DFT results

## Ba2Pt4In3Bi [#115]
DFT-r2SCAN results
quadrupole coupling size (Bi): 228 MHz
highest NQR line (Bi): 38.0 MHz

## Cu2Sb [#129]
DFT-r2SCAN results
interband ε2 (3 eV): 16
interband ε2 (5 eV): 7.5

## NH4Cu(HSeO3)2Cl [#62]
r2SCAN shifted to the HSE06 gap results
refractive index at 589 nm (along a): 1.80
refractive index at 589 nm (along b): 1.71
refractive index at 589 nm (along c): 1.75

## KPb2InCl6 [R3]
r2SCAN+rVV10 results
nearest neighbours (Pb–Cl): 2.79 Å
nearest neighbours (In–Cl): 3.06 Å
nearest neighbours (K–Cl): 3.10 Å

## TiFe6Al5 [#12]
DFT-r2SCAN results
log moment slope with log volume: 3.20
hydrostatic bulk modulus: 133 GPa

## ScCoSn3 [Cmmm], 119Sn Mössbauer spectrum
DFT-r2SCAN results
mean isomer shift against CaSnO3 or SnO2: 1.86 mm/s

## LiYAuAl [#216]
r2SCAN shifted to the HSE06 gap results
direct absorption at 589 nm: 56 per μm
efficiency of an ideal solar cell 0.5 μm thick by direct absorption: 4.4 %

## Sr3Au9Sn2 [#71]
DFT-r2SCAN results
mean interband ε2 from 800 to 2500 nm: 47